Computed values

A neutral I vacancy (next to 2 Mg and 1 V) in a sheet of MgVI4 (36-atom cell) was studied in HSE, where its electron affinity (EA) equals 2.82 eV.

The (110) surface of Fe5Ir intermetallic in No. 123 (7.9-Å-thick slab) was studied in SevenNet-l3i5 (machine-learned potential), where its γ_surf equals 1.83 J/m^2.

Hf7ZrC4S2O2 in Pm was studied in r²SCAN, where its density equals 11.36 g/cm3, its average nearest-neighbor distance ⟨d_NN⟩ equals 2.314 Å, its lattice parameter along the a axis equals 5.766 Å, its b lattice parameter equals 3.320 Å, its unit-cell edge length c equals 11.50 Å and its β angle of the conventional unit cell equals 99.72 degrees.

Within GGA-PBEsol, the (11-20) surface of Sc2CuGa3 intermetallic in No. 156 (4.2-Å-thick slab) is found to have a DOS within ~0.2 eV of E_F of 0.968 states/eV per atom.

The (001) surface of RuRh2 intermetallic in No. 139 (17.0-Å-thick slab) was studied in MS-PBEl, where its DOS within ~0.2 eV of E_F equals 1.062 states/eV per atom.

SnGeIn4Te8 in No. 10 was studied in r²SCAN+rVV10, where its avg. distance from Ge to its 6 NNs equals 2.986 Å and its avg. distance from Sn to its 6 NNs equals 3.068 Å.

Within HSE, Cd substituting for Al (12-fold site) in YRhAl5 in P4/mmm (5% Cd) is found to have a DOS within ~0.4 eV of E_F of 0.217 states/eV per atom.

A Cd atom occupying an Al lattice site in Ga5AlP2Sb4 in No. 156 (1 out of 4) was studied in SCAN+rVV10 (remark: doubtful: it includes the strain energy of another functional's geometry), where its substitutional energy equals 0.71 eV.

Within r²SCAN+rVV10, MgNiIn intermetallic in No. 62 is found to have a DOS within ~0.4 eV of E_F of 0.454 states/eV per atom.

The neutral La vacancy (site 3 of 5) in La14YAl intermetallic in No. 123 (32 atoms per supercell) was studied in r²SCAN, where its average outward displacement of the defect's nearest neighbors equals -0.096 Å and its largest displacement of a host atom equals 0.244 Å.

Within PBEsol+DMFT, Si substituting for Al in MnAlF5 in Cmcm (1 in 6) is found to have a largest screened d-shell local moment in the paramagnetic phase of 4.934 Bohr magnetons and a highest instantaneous on-site magnetic moment of the d electrons of 4.941 Bohr magnetons.

Cr4FeAl6 intermetallic in No. 71 was studied in GGA-PBEsol (remark: not the ground state), where its density equals 4.633 g/cm3, its average nearest-neighbor distance ⟨d_NN⟩ equals 2.504 Å, its lattice parameter along the a axis equals 4.168 Å, its b lattice parameter equals 5.991 Å, its unit-cell edge length c equals 12.22 Å and its avg. distance from Fe to its 8 NNs equals 2.557 Å.

A Pt atom occupying a Pd lattice site in CaPd2NiGa4 intermetallic in No. 166 (1 out of 8) was studied in GGA-PBEsol, where its substitutional energy equals -0.18 eV.

Within r²SCAN, the (110) surface of Fe7Co in Fmmm (4.0 Å film) is found to have a DOS within ~0.2 eV of E_F of 0.915 states/eV per atom, a spin polarization ratio near the Fermi energy of -67.70 % and a max. atomic spin moment m_s of 3.089 Bohr magnetons.

Within r²SCAN+SOC, the lanthanum aluminum nitride La9Al3N2 in No. 164 is found to have a DOS within ~0.4 eV of E_F of 0.808 states/eV per atom.

A sheet of Hf2TiS5Se in Cm (3 layers) was studied in r²SCAN+rVV10, where its cleaving energy equals 0.34 J/m^2.

Neutral In on the Pt site in SrMg2PtIn intermetallic in No. 107 (25-atom supercell, referenced to the pure elements) was studied in WC (remark: doubtful: it includes the strain energy of another functional's geometry), where its defect formation energy equals 1.21 eV.

Zr2InAl intermetallic in No. 119 was studied in GGA-PBEsol, where its DOS within ~0.4 eV of E_F equals 0.639 states/eV per atom.

Within HSE, the neutral As vacancy (site 1 of 5) in InAl7PAs7 in No. 8 (32-atom supercell, referenced to the pure elements) (remark: doubtful: it includes the strain energy of another functional's geometry) is found to have a defect formation energy of 4.47 eV.

Within r²SCAN, a Nb atom occupying a Zr lattice site in zirconium tantalum aluminum carbide ZrTa2AlC2 in No. 194 (1 out of 8) is found to have a lattice parameter along the a axis of 3.156 Å, a unit-cell edge length c of 19.25 Å, a ⟨d_NN⟩ (dopant site, 6-fold coordination) of 2.286 Å and a relative change in volume per atom of -0.618 %.

Within vdW-DF-C09, a Cu atom occupying a Ni lattice site (next to 8 Al, 4 Ir, 1 Ni and 1 Pt) in IrPtNi2Al4 intermetallic in No. 8 (1 out of 8) (remark: doubtful: it includes the strain energy of another functional's geometry) is found to have a substitutional energy of 0.72 eV.

Within r²SCAN, an O atom occupying a C lattice site (next to 2 Hf and 4 Zr) in HfZr6C2N5 in No. 44 (1 out of 4) is found to have a lattice parameter along the a axis of 3.258 Å, a b lattice parameter of 4.612 Å, a unit-cell edge length c of 22.79 Å, a ⟨d_NN⟩ (dopant site, 6-fold coordination) of 2.384 Å and a relative change in volume per atom of -0.372 %.

the zinc cadmium selenide ZnCdSe2 in No. 31 was studied in GGA-PBEsol, where its volume equals 25.4 A^3/atom.

Within GGA-PBEsol, a P atom occupying an O lattice site in copper bismuth oxide CuBiO2 in No. 71 (1 out of 16) (remark: doubtful: the moment doesn't fit the electron count, so bands are partly filled on this k-mesh) is found to have a net spin magnetic moment per cell of 0.556 Bohr magnetons and a max. atomic spin moment m_s of 0.102 Bohr magnetons.